1. a 2-atom Pd cluster on Si(100)-(2×1), with one H on each dimer atom, lowest form found, including any reaction with the surface: r2SCAN+rVV10 (remark: an atom lies within the surface; it reacts with the surface, and a lower structure may well be missing) shortest Pd-Pd distance in the cluster 2.97 Å, nearest-neighbour distance to surface Si 2.33 Å, qB(cluster) -0.99 e, Hirshfeld-partitioned net spin moment on the supported cluster 0.0 Bohr magnetons, adhesion energy of the cluster to the support, without cluster relaxation energy (positive = attractive) 7.08 eV